Computed values

| compound | symmetry | theory | result |
|---|---|---|---|
| silver palladium telluride Ag₅PdTe₆ | C2/m | r2SCAN+rVV10 | electric field gradient (EFG) Vzz at palladium nuclei -1.00 ×10²¹ V/m²; Pd quadrupolar asymmetry parameter ηQ 0.14; abs(CQ) for Pd 15.9 MHz; highest-frequency Pd NQR line 4.75 MHz |
| sodium lead indium chloride NaPbInCl₆ | P3̄1c | r2SCAN+rVV10 | electric field gradient (EFG) Vzz at sodium nuclei 0.19 ×10²¹ V/m²; Na quadrupolar asymmetry parameter ηQ 0.00; abs(CQ) for Na 0.478 MHz; highest-frequency Na NQR line 0.239 MHz; electric field gradient (EFG) Vzz at lead nuclei 1.11 ×10²¹ V/m²; Pb quadrupolar asymmetry parameter ηQ 0.00 |